First-principles data

Q: What does DFT (PBEsol) give for IrCo4Ni [C2, no. 5]?
A: The lattice constant a is 4.329 Å, the lattice constant b is 7.497 Å, the lattice constant c is 4.340 Å, the density is 12.15 g/cm³, the mean distance to the nearest neighbour is 2.476 Å and the β of the conventional cell is 109.2 °.

Task: estimate the DFT-LDA result for a free-standing 2D crystal of InSb2Te4 (parallel bilayer, Te-on-Te stacking) (remark: doubtful).
Answer: density of states within about 0.2 eV of the Fermi level 0.528 states/eV per atom

Q: What does DFT (r2SCAN) give for In4HgSeTeS [Pm] (2 + 2 superlattice)?
A: The calculated band gap is 0.00 eV.

Task: estimate the DFT (PBEsol) result for TiNbBi [P4/nmm].
Answer: formation energy -0.06 eV/atom

Task: estimate the hybrid DFT (HSE06) result for CaCuAuSn2 [P2/m, no. 10] ((1+1) SL).
Answer: volume 23.1 Å³/atom

Task: estimate the DFT (r2SCAN) result for Co4NiAg [Amm2].
Answer: formation energy 0.18 eV/atom

Task: estimate the hybrid DFT (HSE06) result for WRh2Ni [Amm2, no. 38].
Answer: volume 13.2 Å³/atom

Task: estimate the DFT (PBEsol) result for Ti4GeBCP [P3m1, no. 156] ((1+1) SL).
Answer: volume 13.1 Å³/atom